First-principles data

1. Ge1 Sb2 Te4 (space group R-3m): GGA-PBE density of states N(E) averaged over approximately E_F ± 0.4 eV 0.464 states/eV per atom
2. zinc-blende GaN (space group F-43m), (110) surface, 9.7 Å film: r²SCAN calculated E_g^dir 1.880 eV; vs expt.: bulk GaN (zincblende, F-43m): band gap = 3.3 eV (0 K)
3. Cr3Si-type Mo3Al: GGA-PBEsol bulk modulus K 241 GPa
4. Br3 Ga1 La3 (space group Pm-3m): GGA-PBE ΔE_f -1.50 eV atom⁻¹